Calculated properties

With GGA-PBEsol, we obtain for SnGe5S6 (space group P2/m) a cell volume per atom of 19.8 Å³/atom. Calculations on O5 Ti4 (space group I4/m) (+1% biaxial strain in the (100) plane) with r2SCAN meta-GGA yield a cell volume per atom of 10.1 Å³/atom. Calculations on Cu1 Pd1 Ta4 (space group P4/mmm) with LAK yield a cell volume per atom of 17.2 Å³/atom. With DD-r2SCANH, we obtain for H4Hg2N2BrCl (space group Pmm2) (+1.2% biaxial strain in the (001) plane) a calculated energy band gap of 4.40 eV. With BLYP, we obtain for Ta3 W2 (space group I4/mmm) a formation energy per atom of -0.09 eV atom⁻¹. With r2SCAN+SOC, we obtain for Ba4 Sn1 (space group I4/m) a cell volume per atom of 54.9 Å³/atom. Calculations on Si1 Ti1 (space group Cmmm) (+1.5% uniaxial strain along [001], other dimensions held) with SG4 (remark: without LO-TO splitting) yield a maximum zone-center phonon frequency (no LO-TO splitting) of 352 cm-1. With r2SCAN+D3(BJ), we obtain for VPO5 (space group P4/nmm) a calculated minimum direct band gap of 1.960 eV.